DFT results

Calculations on tetragonal gold indium bismuth antimonide (Au₄InBiSb₂) in #139 with r²SCAN yield a magnitude of CQ(Bi) of 182 MHz and a highest ν_NQR(Bi) of 30.4 MHz.
With r²SCAN+rVV10, we obtain for rhombohedral nickel iridium antimonide (NiIr₃Sb₁₂) in #148 a nearest-neighbour bond length d(Ni–Sb) of 2.58 Å and a nearest-neighbour bond length d(Ir–Sb) of 2.62 Å.